First-principles data

We ran PBEsol on HfY3O (space group Pm-3m) and found that its electronic DOS in a window of about ±0.4 eV centered on the Fermi energy is 1.074 states/eV per atom.
We ran r2SCAN-L on 2H beta-CuCNS and found that its effective mass of electrons is 0.83 m_0.
When ZnSiP2 (I-42d) is measured, a = 5.399 Å (chalcopyrite, 298 K) and the density is 3.39 g/cm³ (X-ray). When chalcopyrite ZnSiP2 (space group I-42d) is calculated with HSE06, the cell parameter a is 5.397 angstrom, the c-axis length is 10.46 angstrom, the mass density is 3.390 g/cm³, the mean distance to the closest neighbouring atom is 2.283 angstrom and the avg. distance from P to its 4 NNs is 2.314 angstrom.
We ran PBEsol+DMFT on InNi2CoSb (space group P-6m2) and found that its maximum dynamically screened moment of a d shell in the paramagnetic state is 0.233 Bohr magnetons, its largest instantaneous d-shell moment m_inst is 1.341 Bohr magnetons and its mass enhancement factor is 1.468.